First-principles data

crystal & space group & case & method & remark & relaxation energy (charge -1, from the geometry of charge -2) [eV] & Huang Rhys factor (charge -1, from the geometry of charge -2) & effective phonon energy (charge -1, along the -1/-2 configuration coordinate) [meV] & relaxation energy (charge -2, from the geometry of charge -1) [eV] & Huang Rhys factor (charge -2, from the geometry of charge -1) & effective phonon energy (charge -2, along the -1/-2 configuration coordinate) [meV] \\
\hline
4H-SiC & P63mc & N on C's site next to a vacancy of Si, on the hexagonal site of C and the quasi-cubic site of Si, net spin 2 μB at charge -1 and 1 μB at charge -2 & HSE06 hybrid DFT & such values missed their lab check & 0.33 & 4.6 & 62 & 0.32 & 4.2 & 67 \\